trigonal Ga3Ir2Ni in P-3m1; r2SCAN; N(EF) with SOC: 0.26 per eV per atom
triclinic Au3Se5 in P1; r²SCAN+rVV10; N(EF) with SOC: 0.07 per eV per atom
cubic Sc3BBi in Pm-3m; r2SCAN; N(EF) with SOC: 0.56 per eV per atom
tetragonal HgLi4 in I4/m; r2SCAN; N(EF) with SOC: 0.37 per eV per atom
monoclinic Pd3NiTiZrHfAs4 in Pm; r2SCAN; N(EF) with SOC: 0.10 per eV per atom
tetragonal IrNi3Mg2Si4 in P-4m2; r2SCAN; N(EF) with SOC: 0.31 per eV per atom; atomization energy per atom with SOC: 4.70 eV/atom
monoclinic Ni4CoW in C2/m; r2SCAN; N(EF) with SOC: 0.64 per eV per atom; atomization energy per atom with SOC: 5.07 eV/atom
tetragonal Os2YbLaSi2 in P4mm; r2SCAN; N(EF) with SOC: 1.15 per eV per atom
HfZrPdAu in P4mm; r2SCAN; N(EF) with SOC: 0.48 per eV per atom
tetragonal AlZr6Hf in P4/mmm; r2SCAN; N(EF) with SOC: 1.17 per eV per atom; atomization energy per atom with SOC: 5.50 eV/atom
monoclinic Sn4AuSeS2 in P2/m; r2SCAN; N(EF) with SOC: 0.27 per eV per atom
Cu5Au4Al in P-1; r2SCAN; N(EF) with SOC: 0.29 per eV per atom
tetragonal AuPdVTa in P4mm; r2SCAN; N(EF) with SOC: 0.43 per eV per atom
monoclinic Sn4Au2Pd in C2/m; r2SCAN; N(EF) with SOC: 0.33 per eV per atom
monoclinic IrRh2CoO8 in P2/m; r²SCAN+U; N(EF) with SOC: 0.43 per eV per atom
orthorhombic Bi2GaPd3 in Cmc21; r2SCAN; N(EF) with SOC: 0.31 per eV per atom